Computed values

Compound  Case  Theory  Remark  ω_harm [cm-1]
OH-terminated α-cristobalite SiO2(101) with 4.9 single Si-OH groups per nm²  band of the torsion of OH bonded to Si (one mode per cell) at the reacting site before the step O-HfCl(OH)2* + H2O → O-Hf(OH)3* + HCl (earlier: HfCl4 binds at O-H and loses Cl as HCl, then H2O replaces the grafted group's Cl with OH, releasing HCl (twice)), slab model with a cell area of 1.6 nm²  DFT (PBEsol)  such values missed their lab check in r2SCAN+rVV10  861